Simulation summary

Formula  Symmetry  Case  Theory  Result
Sr₂Mg₃GaSn₄  P4̄m2, No. 115  -  BEEF-vdW  electronic DOS in a window of about ±0.4 eV centered on the Fermi energy 0.298 states/eV per atom
Sr7Ca3  C2/m  -  PBEsol  electronic DOS in a window of about ±0.4 eV centered on the Fermi energy 1.344 states/eV per atom; arithmetic mean of the Voigt and Reuss shear moduli 6.24 GPa; Young's modulus E in the Hill approximation 16.24 GPa; Voigt-Reuss-Hill Poisson ratio ν_VRH 0.302
Mo₃Pd₂N  P4₁32, No. 213  -  r2SCAN  electronic DOS in a window of about ±0.4 eV centered on the Fermi energy 0.512 states/eV per atom
Ba₂AgZn₃  Fmmm, No. 69  -  WC  electronic DOS in a window of about ±0.4 eV centered on the Fermi energy 0.630 states/eV per atom
Y₂RuAgC  P4/mmm, No. 123  S_{C} defect, substitution level 1/6  HSEsol  electronic DOS in a window of about ±0.4 eV centered on the Fermi energy 0.339 states/eV per atom
BaRh₂Cd  Pmmn, No. 59  -  HSE06  electronic DOS in a window of about ±0.4 eV centered on the Fermi energy 0.540 states/eV per atom
full-Heusler FeCo₂Ge  -  Ga_{Fe} defect, substitution level 1/8  r2SCAN  electronic DOS in a window of about ±0.4 eV centered on the Fermi energy 0.202 states/eV per atom; net spin magnetic moment per cell 43 μ_B; largest local magnetic moment (spin contribution) 3.120 μ_B
L12 Ni₃Ge  -  Au_{Ni} defect, x_Au = 8.33%  HISS  electronic DOS in a window of about ±0.4 eV centered on the Fermi energy 0.209 states/eV per atom
Hf₉TaNb₂O₃  P3̄m1, No. 164  -  OFR2  electronic DOS in a window of about ±0.4 eV centered on the Fermi energy 0.625 states/eV per atom
TiW  I4/mmm, No. 139  Ta_{Ti} defect (14-fold site), substitution level 1/16  r2SCAN  electronic DOS in a window of about ±0.4 eV centered on the Fermi energy 1.250 states/eV per atom
La2CoAl8  Cmmm  -  LDA  electronic DOS in a window of about ±0.4 eV centered on the Fermi energy 0.366 states/eV per atom
CrPt₆Cu  Fm3̄m, No. 225  Vac_{Cu} (q = 0) defect, supercell size: 32 atoms  AM05  electronic DOS in a window of about ±0.4 eV centered on the Fermi energy 1.140 states/eV per atom; electron spin polarization in an energy window around EF 20.17 %; largest local magnetic moment (spin contribution) 2.559 μ_B